Computed values

clean Ru(0001), reaction CoCp(CO)2 → Co(C5H5)(CO)* + CO* (CoCp(CO)2 = dicarbonyl(cyclopentadienyl)cobalt) at a full inhibitor layer of bis(dimethylamino)dimethylsilane (bound by SiMe2(NMe2)2 → SiC6H17N2* + ½ H2; 1.9 per nm²), 1.57 nm² of surface per supercell | r2SCAN+rVV10 (remark: not checked against measurements; the inhibitors move aside, over an unknown barrier) | ΔE_r for forming the adsorbed products from the non-interacting reactants: -2.76 eV
the reaction Ti(N(CH3)2)Cp(NH)* → Ti(N(CH3)2)(Cp)* + NH* on N/Ti-terminated TiN(100) | RPBE//rev-vdW-DF2 (remark: this method puts whole depositions too far uphill) | reaction energy with each species adsorbed separately: 1.72 eV